Simulation summary

DD-PBE0 on HSE06 geometries predicts that the oxygen-silicon pair (O_N–Si_B) in c-boron nitride (charge +1, spin 1/2, about Cs symmetry, nucleus: B with 4 N at 1.55 to 1.57 Å, 2.39 Å from the atom with the most spin, mean of 2 alike) (remark: this charge is never the stable one) has a ¹¹B isotropic HFCC of 16.7 MHz, an axial part b of the boron-11 hyperfine tensor (where A∥ = a + 2b) of 1.90 MHz and a Voronoi spin population of the atom of 0.020 electrons.